First-principles data

* cubic TaC (Fm-3m), one B atom captured by the Ta monovacancy, boron with 3 C in its first coordination shell: r2SCAN B Bader charge 1.70 e, volume of the B atom's Bader basin 3.6 Å³
* h-BN (P63/mmc), C on B's site, at the measured lattice, charge +1, atom: B with 3 N at 1.42 to 1.49 Å, 2.5 Å from the defect: r2SCAN ground-state Bader charge of B 2.22 e, change in B Bader charge relative to the perfect crystal 0.00 e
* 4H-SiC, complex formed by substitutional O on the C site and substitutional B on the Si site (OC–BSi), 4H polytype, charge +1, on the Si site with 4 C at 1.88 to 1.89 Å and the C site with 4 Si at 1.88 to 1.90 Å, atom: B with 3 C at 1.63 Å, part of the defect: r2SCAN ground-state Bader charge of B 1.82 e
* cubic GaAs, complex formed by a vacancy on the As sublattice and substitutional B on the Ga site (VAs–BGa), charge +1, atom: B with 3 As at 2.05 to 2.06 Å, part of the defect: r2SCAN (remark: the vacancy's electrons may be shared out unevenly) ground-state Bader charge of B 0.18 e
* cubic Ir (Fm-3m), B interstitial at the (111) intrinsic stacking fault: r2SCAN Bader charge of B at the lowest-energy site in the fault 0.34 e, shortest interatomic distance from B at its lowest-energy position in the fault 2.043 Å, QTAIM charge of B at a site remote from the fault 0.39 e, nearest-neighbor distance of B far from the fault 2.055 Å, V_rel (far from the fault) 8.7 Å³
* adsorbate-free CoSi2(111) cut to expose an intact Si-Co-Si sandwich layer, B atom (in B2H5; bonded to 3 H and B, and to Si and Co of the surface) of reacted B2H6 (split into B2H5 (on Co and Si) and H (on Co)), adsorbate coverage of 0.91 per nm²: r2SCAN on r2SCAN+rVV10 geometries (remark: other products may be lower) ground-state Bader charge of B 0.57 e, Bader atomic charge q(B) in the core-hole final state, hole charge counted -0.76 e, extra electrons in the adsorbate's Bader volumes with the core hole relative to the ground state (overestimate of charge transfer) 0.94
* (2×2)-O/Ru(0001) (0.25 ML, hcp hollow), B atom (in BH2; bonded to 2 H, and to O and 3 Ru of the surface) of reacted BH3 (split into BH2 (on O and Ru) and H (on Ru)), adsorbate coverage of 0.99 per nm²: r2SCAN on r2SCAN+rVV10 geometries (remark: other products may be lower) ground-state Bader charge of B 1.54 e, Bader atomic charge q(B) in the core-hole final state, hole charge counted 0.54 e, extra electrons in the adsorbate's Bader volumes with the core hole relative to the ground state (overestimate of charge transfer) 1.25
* hexagonal Ti (P63/mmc), B–vacancy complex, boron with 12 Ti in its first coordination shell: r2SCAN B Bader charge -1.74 e, volume of the B atom's Bader basin 18.4 Å³
* AlN (P63mc), B on Al's site at the inversion domain boundary of the type IDB* on (10-10), charge 0: r2SCAN Q_Bader(B), site nearest the fault plane 2.19 e, nearest-neighbor distance of B on the site nearest the fault plane 1.646 Å, QTAIM charge of B at a site remote from the fault 2.18 e, nearest-neighbor distance of B far from the fault 1.658 Å, V_rel (far from the fault) -10.0 Å³
* Si(100)-(2×1) with the dangling bond of every dimer atom saturated by one F, B atom (in BCl2; bonded to 2 Cl, and to F of the surface) of reacted BCl3 (split into BCl2F (with F from the slab, with no bond to the surface) and Cl (on Si)), adsorbate coverage of 0.85 per nm²: r2SCAN on r2SCAN+rVV10 geometries (remark: other products may be lower; less sure, as electrons probably drifted into a level that the hole pulls down) Bader atomic charge q(B) in the core-hole final state, hole charge counted 1.23 e, extra electrons in the adsorbate's Bader volumes with the core hole relative to the ground state (overestimate of charge transfer) 0.33
* cubic RhAl (Pm-3m), one B atom captured by the Rh monovacancy, B with 8 Al and 6 Rh neighbors: r2SCAN B Bader charge -1.53 e, volume of the B atom's Bader basin 15.4 Å³
* clean monoclinic HfO2(-111) surface, B atom (bonded to 3 Cl, and to O of the surface) of intact adsorbed BCl3, adsorbate coverage of 0.76 per nm²: r2SCAN on r2SCAN+rVV10 geometries ground-state Bader charge of B 2.12 e, Bader atomic charge q(B) in the core-hole final state, hole charge counted 1.11 e, extra electrons in the adsorbate's Bader volumes with the core hole relative to the ground state (overestimate of charge transfer) 0.48